{"compound": "Mg3 Pb5 S7 Se1", "space_group": "Cm", "method": "DFT (r2SCAN)", "lattice constant a [Å]": 6.954, "lattice constant b [Å]": 4.015, "lattice constant c [Å]": 27.07}